| compound | symmetry | system | theory | remark | result |
|---|---|---|---|---|---|
| GaAs(100)-(2×2) with As–As dimers on top, one H per dimer | - | etch step *AsH + HI(g) → I (on 2 Ga) + *AsH-H (HI splitting its H-I bond), 1.28 nm² cell | rev-vdW-DF2//r2SCAN+rVV10 | not checked against measurements | adsorption energy before reaction (negative if bound) -0.33 eV; reaction energy (from the separated reactants to the product) -0.93 eV |
| wurtzite ZnO | - | pair made of substitutional Mg on the Zn site and substitutional Ag on the Zn site, charge 0, spin 1/2, about C1 symmetry, nucleus: Mg with 4 O at 1.92 to 1.96 Å, part of the defect, 3.37 Å from the atom with the most spin | HSE | the isotropic part lacks core polarization | isotropic ²⁵Mg hyperfine coupling a 0.65 MHz; axial ²⁵Mg hyperfine coupling b (A∥ = a + 2b) -0.12 MHz |
| RuAl | Pm-3m, No. 221 | N atom adsorption on the (110) surface, unreconstructed, with the step along [1-11], on the vicinal (5 4 -1) surface with terraces 10.9 Å wide, one N per 10.3 Å of step, with N at the step, bonded to 1 Ru of the step's edge and 1 Ru of the terrace | GGA-PBEsol | - | height above the unrelaxed step edge (the lower of its 2 distinct values) 1.00 Å; height above the unrelaxed step edge (the higher of its 2 distinct values) 1.02 Å; offset from the unrelaxed step edge towards the lower terrace (the lower of its 2 distinct values) -1.57 Å; offset from the unrelaxed step edge towards the lower terrace (the higher of its 2 distinct values) -0.87 Å; shortest N-Ru distance (the lower of its 2 distinct values) 1.84 Å; shortest N-Ru distance (the higher of its 2 distinct values) 1.85 Å |
| bare Ir(111) | - | ordered monolayer of the alcohol C12H26O (R-OH → RO* + ½ H2, R = dodecyl), 3.93 molecules per nm², 1 per cell | BEEF-vdW on rev-vdW-DF2 geometries | not checked against measurements; a thicker slab probably binds a little more strongly | reaction energy per molecule (from the uncoated surface and the gas, negative if favourable) -0.42 eV |
| (101)-oriented alpha-cristobalite SiO₂ with 4.9 Q3 Si-OH surface sites per nm² | - | band of the Si-O stretch of OH bonded to Si (mixed with the motion of the slab's own bonds; the higher in wavenumber of 2 such; 2 modes per cell) at the reacting site after the step O-SiMe3* + SiCl4 → O-SiCl3* + SiMe3Cl (earlier: SiMe3(NMe2) binds at O-H and loses NMe2 as HNMe2), 1.6 nm² cell | GGA-PBEsol | such values missed their lab check in r2SCAN+rVV10; the product may have lower forms | harmonic wavenumber (intensity-weighted mean) 973 cm-1 |
| reaction CH₂CH* + O* → CH₂C* + OH* on the Rh(100) surface | - | - | r2SCAN+rVV10//rev-vdW-DF2 | not checked against measurements | reaction energy (each species adsorbed separately) -0.40 eV |
| Se-substituted AlAs (F-43m, 3.12% Se occupancy on the As site, 6.8×10²⁰ cm⁻³) | - | periodic array of neutral dopants, at the undoped r2SCAN lattice, no spin-orbit coupling | LAK on r2SCAN geometries | not checked against measurements | Fermi level above the conduction band edge (undoped host with as many electrons in jellium) 0.300 eV |
| alpha-Al₂O₃ | R-3c, No. 167 | pair made of substitutional Y on the Al site and substitutional C on the O site, charge +1, spin 1/2, about C1 symmetry, nucleus: Al with 6 O at 1.84 to 1.97 Å, 2.88 Å from the atom with the most spin | r2SCAN on HSE06 geometries | a lower, rearranged state exists; the isotropic part lacks core polarization | isotropic ²⁷Al hyperfine coupling a 19.9 MHz; axial ²⁷Al hyperfine coupling b (A∥ = a + 2b) 1.78 MHz |
| Ti_Si substitutional defect at the Σ5 (310)[001] symmetric tilt GB in NiSi₂ (fluorite) | - | one solute atom per 0.92 nm² | r²SCAN | not checked against measurements; may depend strongly on the coverage; the fracture surfaces are metastable; the cut leaves faces that lie above the crystal's plain ones | Rice-Wang change in the work of separation per solute atom (negative if embrittling) (solute at its most stable site on either fracture surface) 0.76 eV; change in the work of separation per area (solute at its most stable site on either fracture surface) 0.13 J/m²; free-surface segregation energy from a substitutional site in bulk NiSi2 (negative if bound) (solute at its most stable site on either fracture surface) 0.04 eV |
| Pt(111) (clean surface) | - | ordered monolayer of the thiol C2H6S (R-SH → RS* + ½ H2, R = ethyl), 5 molecules per nm², 1 per cell | rev-vdW-DF2 | this kind of calculation missed its lab check | monolayer thickness (from the uncoated surface's top atom to the molecules', not counting H) 4.1 Å |
| oxygen vacancy in amorphous In–Hf–O (In:Hf = 5:1) | - | Fermi level at the conduction band minimum, against ½O2 | HSE06 (relaxed in HSE06) | a learned potential made the glass; not checked against measurements; some of its traps are shallow in r2SCAN, and may ionise in a larger cell | standard deviation over sites of the formation energy (charge 0) 0.48 eV |
| single H₂ molecule on free-standing pristine H-phase WS₂ monolayer | - | at the transition state for passing through | r2SCAN+rVV10 | the gas bonds to the opening on its way, and may stay there; the molecule splits and forms again on the way | widening of the opening (mean in-plane move of the nearest S atoms away from the guest) 0.03 Å; widening of the opening (mean in-plane move of the nearest W atoms away from the guest) 0.12 Å; largest displacement of an atom of the sheet 0.25 Å; deformation energy of the sheet 1.25 eV; net spin moment 2 μB |
| amorphous In-Ga oxide (In:Ga = 1:1) | - | O atom (bonded to 1 In and 2 Ga; 3.83 Å from the defect) at an O vacancy (charge +2; the missing O was bonded to 1 In and 3 Ga; nearest metals Ga at 2.2 Å, Ga at 2.3 Å, Ga at 2.3 Å, In at 2.7 Å and Ga at 3.0 Å) | LAK on r2SCAN geometries | such values missed their lab check; a learned potential made the glass; the sign means little, as η is near 1 | quadrupole coupling C_Q of ¹⁷O 4.45 MHz |
| MgO | Fm-3m, No. 225 | pair made of substitutional F on the O site and substitutional B on the Mg site, charge +2, Cs symmetry, local vibrational mode: the 2nd highest of 4 | RPBE at r2SCAN's lattice | its lab check passed, but had no case like this | harmonic wavenumber 1123 cm-1 |
| HfZrO4 | P21 | Pd on Hf's site, an ordered alloy | r2SCAN with HSE06 band edges | less sure for a partly filled d or f shell; the host's gap may be too narrow | transition level above valence band (+1/0) 0.88 eV; transition level below conduction band (+1/0) 4.83 eV; transition level above valence band (0/-1) 2.12 eV; transition level below conduction band (0/-1) 3.59 eV; transition level above valence band (-1/-2) 2.89 eV; transition level below conduction band (-1/-2) 2.81 eV |
| (CO)_S defect in isolated 1L 1T-SnS₂ | - | - | HSE | a charge is only barely stable | highest stable charge 2 e; lowest stable charge 0.00 e |